Formula & System & Functional & Remark & Thermodynamically stable charge state with the Fermi level at the Ge valence band maximum [e] & Stable charge state at the Ge CBM [e] \\
\hline
Ge dangling bond back-bonded to three O atoms near the GeO$_2$/Ge(110) interface & at a depth of 2.0 Å in amorphous GeO$_2$ from interface 2 & TASK & one site in one model; shallow levels aren't counted & 0.00 & -1 \\